DFT results

* Al₂Ti [Cmmm], jump of one matrix aluminum atom into an adjacent vacant aluminum site, 2b → 2d atomic hop of 2.8 Å on the aluminum sublattice, vector (0.5, 0, 0.5) in the a, b, c basis, axes chosen so that a < b: r²SCAN + a wind-force scattering model (remark: this method missed its lab check; the scattering model may not suit this case; its sign is often wrong in transition metals) electron-wind coefficient K = Z*_wind ρ for current along the jump (negative for a push along the electron flow) -115 μΩ·cm, K (= Z_wind·ρ, j ∥ a, negative along the electron flow) -175 μΩ·cm, K (= ρ·Z_wind, j ∥ c, negative along the electron flow) -56 μΩ·cm
* molybdenum [Im3̄m], exchange of a solute In atom with a neighboring Mo vacancy, jump vector (0.5, 0.5, 0.5) in fractional coordinates, jump length 2.73 Å: RPBE + a wind-force scattering model (remark: the same calculation in r2SCAN missed its lab check; its sign is often wrong in transition metals) electron-wind coefficient K = Z*_wind ρ for current along the jump (negative for a push along the electron flow) 33 μΩ·cm
* Ni2Si [Pnma], jump of one host Si atom into a neighboring Si vacancy, 3.2 Å jump with fractional vector 0.42, -0.5, -0.23: r²SCAN + a wind-force scattering model (remark: this method missed its lab check; its sign is often wrong in transition metals) electron-wind coefficient K = Z*_wind ρ for current along the jump (negative for a push along the electron flow) 44 μΩ·cm, K (= Z_wind·ρ, j ∥ a, negative along the electron flow) 100 μΩ·cm, electron-wind force coefficient K, Z_wind × ρ, b-axis current (minus sign means driven along the electron flow) -44 μΩ·cm, K (= ρ·Z_wind, j ∥ c, negative along the electron flow) 70 μΩ·cm
* Ru [P63/mmc], jump of one solute Ni atom into a neighboring Ru vacancy, 2.64 Å jump with fractional vector 0.33, 0.67, 0.5: r²SCAN + a wind-force scattering model (remark: this method missed its lab check; not relaxed in its magnetic state; the calculated sign isn't robust; its sign is often wrong in transition metals) electron-wind coefficient K = Z*_wind ρ for current along the jump (negative for a push along the electron flow) 22 μΩ·cm, K (= ρ·Z_wind, j ∥ c, negative along the electron flow) 13 μΩ·cm, wind-force coefficient K, product of the wind effective valence and the resistivity, with current normal to the c axis (negative = pushed with the electron flow) 39 μΩ·cm
* OsAl [Pm3̄m], jump of one matrix aluminum atom into an adjacent vacant aluminum site, jump vector (1, 0, 0) in fractional coordinates, jump length 3 Å: PBEsol + a wind-force scattering model (remark: the same calculation in r2SCAN missed its lab check; its sign is often wrong in transition metals) electron-wind coefficient K = Z*_wind ρ for current along the jump (negative for a push along the electron flow) 91 μΩ·cm
* cobalt disilicide [Fm3̄m], jump of one matrix silicon atom into an adjacent vacant silicon site, jump vector (0, 0, 0.5) in fractional coordinates, jump length 2.66 Å: r²SCAN + a wind-force scattering model (remark: this method missed its lab check; may depend on the cell's size; its sign is often wrong in transition metals) electron-wind coefficient K = Z*_wind ρ for current along the jump (negative for a push along the electron flow) 315 μΩ·cm
* Al5W [P6322], jump of one host Al atom into a neighboring Al vacancy, 2.75 Å jump with fractional vector 0.34, 0.34, 0.25, from the 2b Al site to the 6g Al site: r²SCAN + a wind-force scattering model (remark: this method missed its lab check; the calculated sign isn't robust; its sign is often wrong in transition metals) electron-wind coefficient K = Z*_wind ρ for current along the jump (negative for a push along the electron flow) -17 μΩ·cm, K (= ρ·Z_wind, j ∥ c, negative along the electron flow) -30 μΩ·cm, wind-force coefficient K, product of the wind effective valence and the resistivity, with current normal to the c axis (negative = pushed with the electron flow) 6 μΩ·cm
* iridium [Fm3̄m], exchange of a solute Ge atom with a neighboring Ir vacancy, jump vector (0, 0.5, 0.5) in fractional coordinates, jump length 2.72 Å: LAK + a wind-force scattering model (remark: the same calculation in r2SCAN missed its lab check; its sign is often wrong in transition metals) electron-wind coefficient K = Z*_wind ρ for current along the jump (negative for a push along the electron flow) 40 μΩ·cm
* calcium disilicide [R3̄m], jump of one matrix silicon atom into an adjacent vacant silicon site, Si(6c) → Si(6c) jump between equivalent sites, d = 2.43 Å, fractional displacement (-0.33, 0.33, -0.03), site with nearest neighbor Si at 2.43 Å: PBEsol + a wind-force scattering model (remark: the same calculation in r2SCAN missed its lab check; the scattering model may not suit this case; may be far off, as the crystal has few carriers) electron-wind coefficient K = Z*_wind ρ for current along the jump (negative for a push along the electron flow) -251 μΩ·cm
* Mo5Si3 [I4/mcm], jump of one host Mo atom into a neighboring Mo vacancy, 2.86 Å jump with fractional vector 0, 0.15, -0.5, from the 16k Mo site to an equivalent one: RPBE + a wind-force scattering model (remark: the same calculation in r2SCAN missed its lab check; its sign is often wrong in transition metals) electron-wind coefficient K = Z*_wind ρ for current along the jump (negative for a push along the electron flow) -240 μΩ·cm
* tantalum [Im3̄m], exchange of a solute Sb atom with a neighboring Ta vacancy, jump vector (0.5, 0.5, 0.5) in fractional coordinates, jump length 2.86 Å: r²SCAN + a wind-force scattering model (remark: this method missed its lab check; its sign is often wrong in transition metals) electron-wind coefficient K = Z*_wind ρ for current along the jump (negative for a push along the electron flow) 109 μΩ·cm
* Al₃Ir [P6₃/mmc], jump of one matrix aluminum atom into an adjacent vacant aluminum site, 2.76 Å hop from the Al 4f site to a symmetry-equivalent site, Δr = (0.33, 0.67, -0.16) in fractional coordinates: r²SCAN + a wind-force scattering model (remark: this method missed its lab check; the lattice has imaginary phonons in one or more functionals; the scattering model may not suit this case; its sign is often wrong in transition metals) electron-wind coefficient K = Z*_wind ρ for current along the jump (negative for a push along the electron flow) 188 μΩ·cm, K (= ρ·Z_wind, j ∥ c, negative along the electron flow) -63 μΩ·cm, wind-force coefficient K, product of the wind effective valence and the resistivity, with current normal to the c axis (negative = pushed with the electron flow) 250 μΩ·cm
* Al [Fm-3m], jump of one solute Mg atom into a neighboring Al vacancy, 2.83 Å jump with fractional vector 0, 0.5, 0.5: PBEsol + a wind-force scattering model (remark: the same calculation in r2SCAN missed its lab check; the calculated sign isn't robust) electron-wind coefficient K = Z*_wind ρ for current along the jump (negative for a push along the electron flow) 4 μΩ·cm
* Al₄Ca [I4/mmm], jump of one matrix aluminum atom into an adjacent vacant aluminum site, diffusion jump from the 4d to the 4e aluminum position, 2.65 Å long, Δr = (0, 0.5, 0.14) in lattice coordinates: PBEsol + a wind-force scattering model (remark: the same calculation in r2SCAN missed its lab check; the scattering model may not suit this case) electron-wind coefficient K = Z*_wind ρ for current along the jump (negative for a push along the electron flow) -88 μΩ·cm
* niobium [Im3̄m], exchange of a solute Pd atom with a neighboring Nb vacancy, jump vector (0.5, 0.5, 0.5) in fractional coordinates, jump length 2.86 Å: r²SCAN + a wind-force scattering model (remark: this method missed its lab check; its sign is often wrong in transition metals) electron-wind coefficient K = Z*_wind ρ for current along the jump (negative for a push along the electron flow) 47 μΩ·cm
* titanium disilicide [Cmcm], jump of one matrix silicon atom into an adjacent vacant silicon site, Si(4c) → Si(4c) jump between equivalent sites, d = 2.51 Å, fractional displacement (0.5, 0, 0.5), site with nearest neighbor Si at 2.51 Å: PBEsol + a wind-force scattering model (remark: the same calculation in r2SCAN missed its lab check; the scattering model may not suit this case; its sign is often wrong in transition metals) electron-wind coefficient K = Z*_wind ρ for current along the jump (negative for a push along the electron flow) -121 μΩ·cm
* Pd₂Al₃ [P3̄m1], jump of one matrix palladium atom into an adjacent vacant palladium site, jump vector (0.33, 0.67, -0.31) in fractional coordinates, jump length 2.93 Å: RPBE + a wind-force scattering model (remark: the same calculation in r2SCAN missed its lab check; its sign is often wrong in transition metals) electron-wind coefficient K = Z*_wind ρ for current along the jump (negative for a push along the electron flow) -273 μΩ·cm
* scandium trialuminide [Pm3̄m], jump of one matrix aluminum atom into an adjacent vacant aluminum site, jump vector (0.5, 0.5, 0) in fractional coordinates, jump length 2.89 Å: r²SCAN + a wind-force scattering model (remark: this method missed its lab check; its sign is often wrong in transition metals) electron-wind coefficient K = Z*_wind ρ for current along the jump (negative for a push along the electron flow) -98 μΩ·cm
* Ag [Fm-3m], jump of one solute Zr atom into a neighboring Ag vacancy, 2.9 Å jump with fractional vector 0, 0.5, 0.5: PBEsol + a wind-force scattering model (remark: the same calculation in r2SCAN missed its lab check; may depend on the cell's size) electron-wind coefficient K = Z*_wind ρ for current along the jump (negative for a push along the electron flow) -557 μΩ·cm
* tungsten [Im3̄m], exchange of a solute Rh atom with a neighboring W vacancy, jump vector (0.5, 0.5, 0.5) in fractional coordinates, jump length 2.74 Å: PBEsol + a wind-force scattering model (remark: the same calculation in r2SCAN missed its lab check; its sign is often wrong in transition metals) electron-wind coefficient K = Z*_wind ρ for current along the jump (negative for a push along the electron flow) -333 μΩ·cm
* yttrium monosilicide [Cmcm], jump of one matrix yttrium atom into an adjacent vacant yttrium site, jump vector (-0.5, -0.22, -0.5) in fractional coordinates, jump length 3.69 Å: r²SCAN + a wind-force scattering model (remark: this method missed its lab check; its sign is often wrong in transition metals) electron-wind coefficient K = Z*_wind ρ for current along the jump (negative for a push along the electron flow) -175 μΩ·cm, K (= Z_wind·ρ, j ∥ a, negative along the electron flow) -401 μΩ·cm, electron-wind force coefficient K, Z_wind × ρ, b-axis current (minus sign means driven along the electron flow) -101 μΩ·cm, K (= ρ·Z_wind, j ∥ c, negative along the electron flow) -1 μΩ·cm
* scandium monosilicide [Cmcm], jump of one matrix scandium atom into an adjacent vacant scandium site, jump vector (0, 0.28, -0.5) in fractional coordinates, jump length 3.31 Å: r²SCAN + a wind-force scattering model (remark: this method missed its lab check; its sign is often wrong in transition metals) electron-wind coefficient K = Z*_wind ρ for current along the jump (negative for a push along the electron flow) -120 μΩ·cm, electron-wind force coefficient K, Z_wind × ρ, b-axis current (minus sign means driven along the electron flow) -213 μΩ·cm, K (= ρ·Z_wind, j ∥ c, negative along the electron flow) 91 μΩ·cm
* PtSi [Pnma], jump of one host Pt atom into a neighboring Pt vacancy, 2.87 Å jump with fractional vector -0.5, 0, 0.12: LAK + a wind-force scattering model (remark: the same calculation in r2SCAN missed its lab check; the crystal distorts easily, so it may depend on the cell; its sign is often wrong in transition metals) electron-wind coefficient K = Z*_wind ρ for current along the jump (negative for a push along the electron flow) -455 μΩ·cm
* Ru₂Si [Pnma], jump of one matrix silicon atom into an adjacent vacant silicon site, jump vector (0.4, -0.5, 0.2) in fractional coordinates, jump length 3.25 Å: LAK + a wind-force scattering model (remark: the same calculation in r2SCAN missed its lab check; its sign is often wrong in transition metals) electron-wind coefficient K = Z*_wind ρ for current along the jump (negative for a push along the electron flow) 145 μΩ·cm